Simulation summary

Calculations on H_i near the a-ZrO2/a-Al2O3 interface (distance to interface 2 = 0.3 Å, in a-Al2O3, CN(O) = 1 at q = +1, CN(Zr) = 2 at q = -1, EF - E_VBM(a-ZrO2) = 0, μ referenced to H2 molecules) with r²SCAN (remark: one site in one model; the H stays a proton, with its electrons on the stack's own atoms; not checked against measurements) yield a defect formation energy in charge state 0 of 2.14 eV. Calculations on the Si-terminated HfSi(210) slab (bulk axes b < c < a) with adsorbed cyclic CH(SiH)CHCHCHCH with r2SCAN+rVV10//rev-vdW-DF2 (remark: the same calculation in rev-vdW-DF2 missed its lab check) yield a formation energy taking SiH4(g), CH4(g) and H2(g) as reference states of 5.38 eV. Calculations on a Si vacancy near the interface of SiO2 on the polar faces of 4H-SiC (model 3) (0.6 Å into the 4H-SiC from interface 1, the Si face, (0001), of 4H-SiC against SiO2, at a site bonded to 3 C + 1 O, Fermi level at the VBM of 4H-SiC, against Si) with r²SCAN (remark: one site in one model; the defect moves or rebonds away from this site; includes a wider rearrangement of the stack; its rebonding leaves an atom further out short of a bond; not checked against measurements) yield a defect formation energy in charge state +2 of 4.88 eV. With optB88-vdW//rev-vdW-DF2, we obtain for CH3O adsorbed on Ru(0001) precovered with 5.9 Cl per nm² (1.02 nm² cell) (remark: the same calculation in rev-vdW-DF2 missed its lab check on clean surfaces) a formation energy taking CH4(g), H2O(g) and H2(g) as reference states of 0.60 eV and a shift in adsorption energy vs. the clean surface (positive if weaker) of 0.32 eV. Calculations on Ir(cod) adsorbed on Ir(100) (cod: 1,5-cyclooctadiene) with rev-vdW-DF2 (remark: this method missed its lab check) yield a formation energy relative to Ir(s), CH4(g) and H2(g) of 5.73 eV. With optB88-vdW//rev-vdW-DF2, we obtain for Ni(CH2CHCH2)Cp adsorbed on Al/Ni-terminated NiAl(110) precovered with 10.7 H per nm² (cell cross-section 0.94 nm^2) (remark: the same calculation in rev-vdW-DF2 missed its lab check on clean surfaces) a formation energy relative to gaseous Ni(CH2CHCH2)Cp of -0.67 eV and a shift in adsorption energy vs. the clean surface (positive if weaker) of 0.02 eV. Calculations on Al_Ga near the interface of pseudomorphic Al0.25Ga0.75N on GaN(0001) (6.2 Å into the GaN from interface 1, the Ga face, (0001), of GaN against Al0.25Ga0.75N, at a site bonded to 4 N, Fermi level at the VBM of GaN, against fcc Al and α-Ga) with HSE (remark: one site in one model; a hybrid's energy for a metal is a doubtful reference; not checked against measurements) yield a defect formation energy in charge state 0 of -1.87 eV. Calculations on cyclo[CCH2CH2CHCHCH2CH2CH] adsorbed on Rh(211) precovered with 15.0 O per nm² (1.07 nm² cell) with RPBE//rev-vdW-DF2 (remark: the same calculation in rev-vdW-DF2 missed its lab check on clean surfaces; the surface itself rearranges; the search may have missed a lower arrangement of the layer) yield an energy of formation from CH4(g) and H2(g) of 9.93 eV and a shift in adsorption energy vs. the clean surface (positive if weaker) of 1.15 eV.